Calculated properties

formula; symmetry; system; method; formation energy [eV/atom]; lab value
triclinic ZnCu2SiSeS3; P1, no. 1; -; DFT-r2SCAN; -0.63; -
Ca2PtN2; Immm; -; DFT-r2SCAN; -0.71; -
orthorhombic RhNi2La2; Immm, no. 71; -; DFT-r2SCAN; -0.44; -
hexagonal OsTiP; P-62m, no. 189; -; DFT-r2SCAN; -0.91; -
orthorhombic RhHfSi; Pnma, no. 62; -; DFT-r2SCAN; -1.12; -
Sr2Cu3O5; Cmmm; -; DFT-r2SCAN; -1.70; -
orthorhombic Sc2Lu; Cmcm, no. 63; -; r2SCAN+rVV10; 0.01; -
hexagonal molybdenum monophosphide; P-6m2, no. 187; -; DFT-r2SCAN; -0.71; -
Cu2BeGeSe4; I-4; -; r2SCAN+rVV10; -0.45; -
tetragonal Sn2Pd8As; P4/mmm, no. 123; -; DFT (LDA); -0.52; -
rock-salt magnesium monoxide; -; -; DFT-HSE06; -2.80; formation enthalpy = -143.84 kcal/mol (periclase)
monoclinic Hf3ScSi4; Pm, no. 6; -; r2SCAN+rVV10; -0.87; -
orthorhombic magnesium rubidium phosphate; Pnma, no. 62; -; DFT-r2SCAN; -2.71; -
orthorhombic Cs2Te2; Pbam, no. 55; -; r2SCAN+rVV10; -1.10; -
monoclinic Nb4Bi5AgO18; Cm, no. 8; -; DFT-r2SCAN; -2.10; -
rhombohedral Sn23Rh36Mn; R3, no. 146; -; DFT-r2SCAN; -0.33; -
cubic CaGeF6; Fm-3m, no. 225; -; r2SCAN+rVV10; -3.31; -
orthorhombic BiSbSe3; Pnma; -; r2SCAN+rVV10; -0.36; -
Zr2CoCuGe2; P21/m; -; DFT-r2SCAN; -0.66; -
monoclinic In3AsTe3; Cm, no. 8; -; r2SCAN+rVV10; -0.39; -
tetragonal Sn2PbGe; I-42d, no. 122; -; r2SCAN+rVV10; 0.11; -
Lu2Cu2Ag; P4/mbm; -; DFT-r2SCAN; -0.26; -
monoclinic CuV12B36; P2/m, no. 10; no spin; DFT-r2SCAN; -0.48; -
Ba3SrSb2O9; P-1; -; DFT-r2SCAN; -2.54; -